DFT-PBEsol gives CdZn3S3Te (P3m1) (-0.75% uniaxial strain along [1-100]) a cell volume per atom of 22.6 Å³ per atom.

DFT-r2SCAN predicts that Be5NbO6 (No. 12) (remark: doubtful: a missing or small moment may come from starting with too little spin, or none) has a DOS near E_F (about ±0.4 eV) of 0.303 states/eV per atom.

DFT-PBEsol predicts that AlSbO2 (No. 12) has a cell volume per atom of 12.8 Å³ per atom.

DFT-PBEsol predicts that fcc gold (+3% uniaxial deformation along [001]) has a phonon contribution to the basal-plane electrical resistivity at 300 K of 2.439 uOhm cm, a c-axis ρ_e-ph at 300 K of 2.515 uOhm cm, an electron-phonon coupling constant λ of 0.173 and an electronic MFP λ_e (T = 300 K) of 35.41 nm. In the lab, unstrained Au (Fm-3m) shows a resistivity of 2.3 μΩ cm (298 K) and an electron–phonon coupling constant of 0.13 (femtosecond pump-probe reflectivity). In the lab, unstrained Au (fcc, Fm-3m) shows a resistivity of 2.2 μΩ cm (300 K).

PET-MAD-S 1.6 (machine-learned potential) predicts that Ag2Zn3Al (No. 166) has a cell volume per atom of 15.4 Å³ per atom.

rev-vdW-DF2 gives COSe (No. 160) (in the COS lattice) (remark: without LO-TO splitting) a highest Γ-point phonon frequency of 1950 cm^-1.

DFT-r2SCAN predicts that MgHg2ZnS4 (I-42m) has a theoretical E_g^dir of 1.234 eV.

HLE17 predicts that TiTaAgAl5 (No. 123) has a theoretical electronic band gap of 0.00 eV.